DFT results

formula & space group & system & functional & remark & result \\
\hline
Pb$_{2}$CdHgSe$_{4}$ & P3m1 & - & r2SCAN & doubtful & directionally averaged hole effective mass (harmonic mean) 0.680 mₑ \\
HgCd2S2Se & R3m & - & vdW-DF-cx & doubtful: the gap is so narrow that the bands may be inverted & directionally averaged hole effective mass (harmonic mean) 0.091 mₑ \\
NaCu2VS4 & P-42m & +2.4% uniaxial strain along [110] & LDA & doubtful & directionally averaged hole effective mass (harmonic mean) 0.802 mₑ \\
InGaAl2BP5 & Cm & - & TASK & - & directionally averaged hole effective mass (harmonic mean) 0.401 mₑ \\
Mg2PbO4 & C2/m & - & r2SCAN & doubtful & directionally averaged hole effective mass (harmonic mean) 2.264 mₑ \\
BaSbO3 & C2/m & - & PBEsol & doubtful & directionally averaged hole effective mass (harmonic mean) 0.621 mₑ \\
Mg$_{2}$Sb$_{2}$O$_{7}$ & C2/m & - & PBEsol & - & directionally averaged hole effective mass (harmonic mean) 4.091 mₑ; G$_{VRH}$ 36.74 GPa; Young's modulus E in the Hill approximation 97.06 GPa; Hill-averaged Poisson ratio 0.321; polycrystalline longitudinal sound velocity 5.604 km s⁻¹ \\
C3Se2 & Cmce & - & r2SCAN & - & directionally averaged hole effective mass (harmonic mean) 0.619 mₑ \\
Ga$_{8}$P$_{7}$Sb & I-42m & -0.8% biaxial strain in the (001) plane & TPSS & - & directionally averaged hole effective mass (harmonic mean) 0.205 mₑ \\
Bi6Se4S2Te3 & P-1 & - & rev-vdW-DF2 & - & directionally averaged hole effective mass (harmonic mean) 0.262 mₑ; relative energy E$_{rel}$ (reference: Cm ordering) 0.324 meV atom⁻¹ \\
Ge$_{2}$SeTe & - & free-standing 2D crystal & rMS-RPBEl & - & directionally averaged hole effective mass (harmonic mean) 0.116 mₑ \\
AgAuZnSiS4 & I-4 & +2% biaxial strain in the (001) plane, other dimensions held & r2SCAN & doubtful & directionally averaged hole effective mass (harmonic mean) 1.052 mₑ \\
Cs$_{4}$Ca$_{4}$AsPSb$_{2}$ & Aem2 & at 1.5 GPa & PBEsol & doubtful & directionally averaged hole effective mass (harmonic mean) 1.828 mₑ \\
Al$_{2}$Ge$_{2}$O$_{7}$ & C2/m & at 9 GPa & PBEsol & doubtful & directionally averaged hole effective mass (harmonic mean) 1.766 mₑ \\
Ag$_{3}$TaSSe$_{3}$ & R3m & -1% biaxial strain in the (11-20) plane & PBEsol & - & directionally averaged hole effective mass (harmonic mean) 0.614 mₑ; strain energy 0.870 meV atom⁻¹; average in-plane stress (σ$_{xx}$ + σ$_{yy}$)/2 (tensile > 0) -0.467 GPa \\
CsKLaBiS$_{4}$ & P2/m & - & HSE06 & doubtful & directionally averaged hole effective mass (harmonic mean) 0.837 mₑ \\